amorphous In-Ga-Zn oxide (In:Ga:Zn = 3:1:1), O atom (bonded to 3 In; 2.82 Å from the defect) at an O vacancy with one H 2.8 Å away (charge -1; as H on metal; the missing O was bonded to 3 In; the metals nearest to the vacant site are In at 1.6 Å, In at 1.8 Å, In at 2.3 Å, In at 3.2 Å and Ga at 3.6 Å) by LAK on r2SCAN geometries (remark: such values missed their lab check; a learned potential made the glass; it may ionize in a larger cell; metals trap two of the electrons, and in HSE06 such forms are almost never as stable as charge +1) => C_Q(¹⁷O) 4.22 MHz
amorphous ternary oxide containing indium and zinc in a mole ratio of 1 to 2, O atom (bonded to 2 In and 2 Zn; 3.82 Å from the defect) at interstitial H (charge -1; as a hydroxyl; nearest metals Zn at 2.4 Å, Zn at 2.4 Å, Zn at 2.4 Å, Zn at 2.4 Å and In at 2.5 Å) by LAK on r2SCAN geometries (remark: such values missed their lab check; a learned potential made the glass; it may ionize in a larger cell; metals trap two of the electrons, and in HSE06 such forms are almost never as stable as charge +1) => C_Q(¹⁷O) -1.97 MHz
amorphous ternary oxide containing gallium and zinc in a mole ratio of 5 to 1, O atom (bonded to 2 Ga and 1 Zn; 3.06 Å from the defect) at interstitial H (charge +1; as a hydroxyl; nearest metals Ga at 2.3 Å, Zn at 2.3 Å, Ga at 2.7 Å, Ga at 3.0 Å and Ga at 3.6 Å) by LAK on r2SCAN geometries (remark: such values missed their lab check; a learned potential made the glass) => C_Q(¹⁷O) 3.93 MHz
In-Ga-Zn oxide (amorphous, 1:2:1 metal atomic ratio), O atom (bonded to 1 In, 2 Ga and 1 Zn; 3.22 Å from the defect) at an O vacancy holding two H (charge 0; as two H on metals; the missing O was bonded to 2 Ga and 1 Zn; nearest metals Ga at 1.7 Å, Zn at 2.6 Å, Ga at 2.6 Å, Ga at 3.1 Å and Ga at 3.1 Å) by HSE06 on r2SCAN geometries (remark: such values missed their lab check; a learned potential made the glass; includes a lasting rearrangement of the glass; the sign means little, as η is near 1) => C_Q(¹⁷O) 1.02 MHz
amorphous ternary oxide containing indium and gallium in a mole ratio of 3 to 1, O atom (bonded to 4 In; 3.74 Å from the defect) at interstitial H (charge +1; as a hydroxyl; nearest metals In at 2.6 Å, In at 2.6 Å, In at 2.6 Å, In at 2.8 Å and In at 3.2 Å) by HSE06 on r2SCAN geometries (remark: such values missed their lab check; a learned potential made the glass; includes a lasting rearrangement of the glass) => C_Q(¹⁷O) 1.10 MHz
In-Ga-Zn oxide (amorphous, 5:1:3 metal atomic ratio), O atom (bonded to 2 In, 1 Ga and 1 Zn; 3.59 Å from the defect) at an O vacancy with one H 2.5 Å away (charge -1; as H on metal; the missing O was bonded to 2 In, 1 Ga and 1 Zn; the metals nearest to the vacant site are In at 1.8 Å, In at 1.9 Å, In at 2.7 Å, In at 3.3 Å and Ga at 3.6 Å) by HSE06 on r2SCAN geometries (remark: such values missed their lab check; a learned potential made the glass; it may ionize in a larger cell; metals trap two of the electrons, and in HSE06 such forms are almost never as stable as charge +1) => C_Q(¹⁷O) 2.58 MHz
In-Ga-Zn oxide (amorphous, 3:2:1 metal atomic ratio), O atom (bonded to 1 In, 1 Ga and 1 Zn; 2.33 Å from the defect) at interstitial H (charge +1; as a hydroxyl; nearest metals Zn at 2.3 Å, In at 2.4 Å, In at 2.6 Å, In at 2.7 Å and In at 3.5 Å) by r²SCAN (remark: such values missed their lab check; a learned potential made the glass) => C_Q(¹⁷O) 4.87 MHz, electric-field-gradient (EFG) asymmetry η 0.25
In-Ga-Zn oxide (amorphous, 1:3:6 metal atomic ratio), O atom (bonded to 1 Ga and 2 Zn; 3.59 Å from the defect) at an O vacancy holding one H (charge -1; as H on metal; the missing O was bonded to 1 Ga and 3 Zn; nearest metals Ga at 1.8 Å, Zn at 2.0 Å, Zn at 2.0 Å, Zn at 2.6 Å and In at 3.3 Å) by LAK on r2SCAN geometries (remark: such values missed their lab check; a learned potential made the glass; it may ionize in a larger cell; metals trap two of the electrons, and in HSE06 such forms are almost never as stable as charge +1) => C_Q(¹⁷O) 5.10 MHz